Simulation summary

Compound  Space group  Functional  K0 [GPa]
CuIn₂AsSe₂  I4̄m2, No. 119  MACE-MPA-0 (machine-learned potential)  51